DFT results

Compound, System, Theory, Remark, log10 of the Eyring rate constant per bond (s⁻¹) at 80 °C and 1 M etchant, log10 of the Eyring rate constant per bond (s⁻¹) at 160 °C and 1 M etchant
cleavage of the Si–N bond of the silicon nitride cluster model Si(NH2)3-NHSi(NH2)3 by H3PO4 in aqueous solution, "3 further explicit waters, etchant at 1 mol/L, associative path", LC-ωPBE-D3(BJ)/SMD//B3LYP-D4, "this method missed its lab check; the change with temperature is unreliable; probably overstates the barrier, as another protonated group would leave first; ωB97M-V's Si-N barriers are far below those from measured etch rates", 8.9, 9.7